- hcp Co (P63/mmc, hexagonal), (0001) surface, 13.9 Å slab: hybrid DFT (HSE06) (remark: doubtful: it includes the strain energy of another functional's geometry) γ_surf 0.88 J m-2; vs measured: Co (β (HCP), P63/mmc): mean surface energy 2.1 J/m²
- HfZrCN (P3m1), (11-20) surface, 8.0 Å film: AM05 (remark: doubtful: it includes the strain energy of another functional's geometry) γ_surf 3.13 J m-2
- Nb2MoZn (P4/mmm, tetragonal), (110) surface, 9.2 Å slab: DFT (r2SCAN) γ_surf 2.31 J m-2
- MgCd4O5 (I4/mmm), (110) surface, 9.3 Å film: HSE03 (remark: doubtful: it includes the strain energy of another functional's geometry) γ_surf 0.55 J m-2
- HfTiPd4Al2 (P-6m2, hexagonal), (11-20) surface, 10.6 Å slab: DFT (r2SCAN) γ_surf 1.87 J m-2
- CrIr2Zn (P4/mmm, tetragonal), (110) surface, 7.7 Å slab: DFT-PBEsol γ_surf 2.82 J m-2
- YCu4Zn2 (I4/mmm, tetragonal), (100) surface, 15.9 Å slab: hybrid DFT (HSE06) (remark: doubtful: it includes the strain energy of another functional's geometry) γ_surf 1.35 J m-2
- Mg3SnSe4 (I-42m, tetragonal), (100) surface, 6.1 Å slab: DFT-PBEsol γ_surf 0.64 J m-2
- LaPt2Zn4 (P42/mnm, tetragonal), (001) surface, 10.5 Å slab: r2SCAN+SOC (remark: doubtful: it includes the strain energy of another functional's geometry) γ_surf 1.34 J m-2
- CoS2Cl2 (C2/m, monoclinic), (001) surface, 7.0 Å slab: DFT (LDA) (remark: doubtful: it includes the strain energy of another functional's geometry) γ_surf 0.45 J m-2
- Hf5Rh4Cu (P4/mmm, tetragonal), (110) surface, 9.2 Å slab: optB88-vdW (remark: doubtful: it includes the strain energy of another functional's geometry) γ_surf 1.83 J m-2
- Sc4Ru3Si (P4/mmm), (110) surface, 9.1 Å film: SG4 (remark: doubtful: it includes the strain energy of another functional's geometry) γ_surf 2.04 J m-2
- LiO (Pnma, orthorhombic), (001) surface, 15.4 Å slab: HISS (remark: doubtful: it includes the strain energy of another functional's geometry) γ_surf 0.95 J m-2
- BeCdSe2 (Pna21, orthorhombic), (100) surface, 16.8 Å slab: hybrid DFT (HSE06) γ_surf 0.34 J m-2
- LaPt2Ge (Cmcm), (001) surface, 12.5 Å film: DFT (r2SCAN) γ_surf 1.06 J m-2
- Rh5Si3 (Pbam, orthorhombic), (010) surface, 10.1 Å slab: DFT (LDA) (remark: doubtful: it includes the strain energy of another functional's geometry) γ_surf 2.61 J m-2
- Ca3AgIn2 (P4/mmm, tetragonal), (110) surface, 10.5 Å slab: hybrid DFT (HSE06) (remark: doubtful: it includes the strain energy of another functional's geometry) γ_surf 0.58 J m-2
- PbSnSSe (Cm, monoclinic), (010) surface, 6.3 Å slab: hybrid DFT (HSE06) γ_surf 0.35 J m-2
- MgZr3 (Pmmn), (100) surface, 10.3 Å film: DFT (LDA) γ_surf 1.60 J m-2
- MoAl (P4/nmm), (100) surface, 4.8 Å film: WC (remark: doubtful: it includes the strain energy of another functional's geometry) γ_surf 2.81 J m-2
- V8Mo (I4/mmm, tetragonal), (101) surface, 5.6 Å slab: PET-MAD-S 1.6 (machine-learned potential) γ_surf 2.94 J m-2
- Ni4InSb (Cmcm, orthorhombic), (110) surface, 10.9 Å slab: MACE-MPA-0 (machine-learned potential) γ_surf 1.37 J m-2
- TaW2 (C2/m, monoclinic), (100) surface, 9.6 Å slab: optPBE-vdW (remark: doubtful: it includes the strain energy of another functional's geometry) γ_surf 3.78 J m-2
- Ga3NAsSb (Imm2, orthorhombic), (100) surface, 7.5 Å slab: DFT-PBEsol γ_surf 0.41 J m-2